Q: What does PBEsol ΔSCF on r2SCAN+rVV10 geometries give for a C atom (bonded to H and 2 C; one of 4 alike) of intact adsorbed benzotriazole on hydroxylated (-111) surface of monoclinic HfO2 with 2.3 terminal and 2.3 bridging OH groups per nm² (coverage 0.76 per nm²) (remark: not checked against measurements)?
A: The core-level C 1s binding-energy shift (relative to C bonded to H and 2 C in gaseous benzotriazole, a mean over 4 such atoms) is -0.28 eV.

Q: What does r2SCAN ΔSCF on r2SCAN+rVV10 geometries give for a C atom (bonded to H and 2 C, and to Zn of the surface; one of 2 alike) of adsorbed InCp (with a ligand detached from its metal) on bare amorphous InGaZnO4 (coverage 0.86 per nm²) (remark: not checked against measurements; one small patch, and a learned potential made the glass; partly dissociated, with a bond stretched by over 18%)?
A: The core-level C 1s binding-energy shift (relative to C bonded to H, 2 C and In in gaseous InCp) is 0.05 eV, the initial-state part of the C 1s shift (relative to C bonded to H, 2 C and In in gaseous InCp) is 1.05 eV and the final-state (screening) part of the C 1s shift (relative to C bonded to H, 2 C and In in gaseous InCp) is -1.00 eV.

Q: What does hybrid DFT (HSE06) give for interstitial C near the interface of Al2O3 on 4H-SiC(0001) (1.7 Å into the 4H-SiC from interface 2, the C face, (000-1), of 4H-SiC against Al2O3, bonded to 2 C at charge +2, bonded to 2 C + 1 Si at charge -2) (remark: one site in one model; a metastable level; includes a wider rearrangement of the stack; the defect moves or rebonds away from this site; not converged with the cell's size; this method missed its lab check)?
A: The thermodynamic transition level ε(+1/0) relative to the valence band maximum of amorphous Al2O3 is 3.33 eV and the conduction band minimum of amorphous Al2O3 minus the (+1/0) charge transition level is 2.10 eV.

Task: estimate the rev-vdW-DF2 on r2SCAN+rVV10 geometries result for the reaction Si-H + H2 → Si-H + H2 of one molecule with one Si-H bond in SiN:H (Si-rich, amorphous, H content 13 at.%, model Si52N56H16) (at one 1.46 Å bond picked as typical, with the attacked Si bonded to 1 H, 2 N and 1 Si, and the leaving H to 1 Si) (remark: barely checked against measurements; the glass is a bond-switching model; other bonds change too; probably about 0.2 eV too low, to judge by coupled cluster on molecules).
Answer: reaction barrier measured from the free molecule and the empty glass 2.68 eV and activation energy relative to the molecule's lowest-energy state next to the bond 2.58 eV

Task: estimate the r2SCAN-D4//ωB97X-D3(BJ) result for the gas-phase protolysis WHCp2Cl + HCl → WCp2Cl2 + H2 (remark: the same calculation in ωB97M-V missed its lab check on activation energies).
Answer: enthalpic barrier at 298 K from infinitely separated reactants along the singlet reaction path 131.4 kJ mol⁻¹

Task: estimate the rev-vdW-DF2 result for a single Fe adatom on bare rutile TiO2(110) (unreacted with the surface) (remark: the same calculation in r2SCAN+rVV10 missed its lab check; depends on the slab's thickness).
Answer: Eb = E_slab + E_atom − E_slab+atom 2.89 eV

Task: estimate the harmonic transition-state theory on RPBE//rev-vdW-DF2 result for the reaction SiH3CH3* → SiH2CH3* + H* on Ni-terminated δ-Ni2Si(100) (axes b < a < c) precovered with 2.9 CH2CHCH2 per nm² (1.05 nm² cell) (remark: the layer rearranges into a higher form than its reference, and a lower one may exist).
Answer: log10 of the forward rate constant in s⁻¹ at 200 °C 12.6, log10 of the forward rate constant in s⁻¹ at 300 °C 12.7, log10 of the forward rate constant in s⁻¹ at 400 °C 12.9, log10 of the reverse rate constant in s⁻¹ at 300 °C, per site at unit coverages 13.1 and log₁₀ of the reaction probability per gas-surface collision at 300 °C, without blocking by the layer -2.1

Q: What does DFT (r2SCAN) give for substitutional Fe on the Si site at the C core of the basal 30° Shockley partial dislocation in SiC (space group P63mc) (4H polytype, Burgers vector 1/3⟨1-100⟩, line along ⟨11-20⟩, glide plane (0001), core structure: glide set, with its core atoms paired along the line, one defect per 12.3 Å of line) (remark: an electronic state is unsure)?
A: The Fe nearest-neighbour distance at the dislocation core (q = -1) is 2.01 Å, the net atomic charge of Fe at the dislocation core from Löwdin population analysis, charge state -1 is 1.10 e, the local magnetic moment of Fe at the dislocation core, charge state -1 (Hirshfeld partitioning) is 2.71 Bohr magnetons, the distance from the dislocation core center to the most stable site, q = -1 is 1.5 Å and the percentage excess in Voronoi volume, in the pristine core, at its preferred site in charge state -1 is 11.6 %.

Task: estimate the DD-PBE0 on HSE06 geometries result for Hf on Al's site next to Hf on Al's site in wurtzite AlN (space group P63mc) (charge +1, spin 1/2, about Cs symmetry, nucleus: Al with 4 N at 1.88 to 1.89 Å, 3.19 Å from the atom with the most spin, mean of 2 alike).
Answer: quadrupole coupling constant CQ(²⁷Al) 2.57 MHz and Voronoi spin population of the atom 0.004 electrons

Q: What does optB86b-vdW on r2SCAN geometries give for Na migration by the vacancy mechanism in IrO2 (space group P42/mnm) (on Ir's site, paired with a vacancy of Ir) (remark: the same calculation in r2SCAN missed its lab check; a structure wasn't relaxed in its final electronic state; a saddle isn't fully relaxed)?
A: The activation energy of diffusion at a fixed vacancy concentration is 3.81 eV.

Q: What does DFT (r2SCAN) give for O vacancy in the vicinity of the a-Al2O3/a-HfO2 interface (5.5 Å into the amorphous HfO2 from interface 1, at a site bonded to 3 Hf) (remark: one site in one model; the glass itself may hold the carrier; not converged with the cell's size; a lower structure may be missing; the same calculation in HSE06 missed its lab check)?
A: The thermodynamic transition level ε(+2/0) relative to the valence band maximum of amorphous HfO2 is 3.57 eV.

Task: estimate the LC-ωPBE-D3(BJ)/SMD//B3LYP-D4 result for Si–O bond cleavage in Si(OSiH3)F2-OSiH3 (SiO2 cluster model) by HF with acetic acid in aqueous solution (3 further explicit waters, etchant at 1 mol/L, its parts already together, associative path) (remark: this method missed its lab check).
Answer: ΔG(separated reactants → product complex) at 25 °C 26.4 kJ mol⁻¹

Task: estimate the DFT (r2SCAN) result for interstitial H in amorphous In-W oxide (In:W = 5:1) (mean over O sites bonded to 2 In) (remark: a learned potential made the glass; not checked against measurements).
Answer: ΔE vs the average O site for the +1 charge state 0.04 eV

Task: estimate the r2SCAN+rVV10 result for the band of the bend of SiH bonded to three Si (2 modes per cell) at the reacting site after the step PH3(g) → PH2* + H* (at the two atoms of one dimer (bare Si and bare Si)) on clean Si0.75Ge0.25(001)(2×1) (2.4 nm² cell) (remark: the product may have lower forms).
Answer: harmonic wavenumber of the lowest mode in the band 611 1/cm and position of the band's highest-lying mode in the harmonic approximation 626 1/cm

Task: estimate the RPBE result for an unsaturated bond on a Ga atom bonded to three N atoms, close to the interface of SiO2 on the polar faces of GaN (0.7 Å into the GaN from interface 1, the Ga face, (0001), of GaN against SiO2, total charge 0, reaction: Ga-H → bare Ga + H on a nearby anion) (remark: one path at one site in one model; more than one step, with one saddle converged; not checked against measurements).
Answer: forward barrier height 2.29 eV and reverse activation energy 0.54 eV

Q: What does ωB97X-D3(BJ) give for gaseous NbO(OH)(OiPr)2⁺ (doublet, cation of: hydroxodiisopropoxooxoniobium)?
A: The spin population (Hirshfeld) of the terminal oxygen attached to the central niobium is 0.03, the Hirshfeld spin density on the hydroxide ligand is 0.00, the lowest Hirshfeld spin population on one isopropoxo ligand is 0.02 and the highest Hirshfeld spin population on one isopropoxo ligand is 0.96.